First-principles data

crystal  symmetry  functional  calculated E_gap [eV]
potassium magnesium tin sulfide K2MgSnS4  P2/m, No. 10  DD-r2SCANH with spin-orbit coupling  2.6
intermetallic Th2TcOs  Fm-3m, No. 225  r2SCAN meta-GGA  0.0
Bi2Po3  P-3m1, No. 164  r2SCAN+D4  0.1
Hg3GeSeS4  P1, No. 1  HSE06 hybrid DFT  1.8